Task: estimate the r2SCAN on r2SCAN+rVV10 geometries result for a surface Ir atom (bonded to 9 Ir, and to C of the adsorbate; 1.1 Å below the adsorbate-free surface's top heavy atom; one of 2 alike) beside intact adsorbed MgCp2 on Ir(111)-(2×2) with 0.25 ML of O in fcc sites (surface coverage 0.98 nm⁻²) (remark: partly dissociated, with a bond stretched by over 18%).
Answer: Ir Bader charge (ground state) 0.01 e and QTAIM charge of Ir in the presence of the core hole, including the hole's charge -0.14 e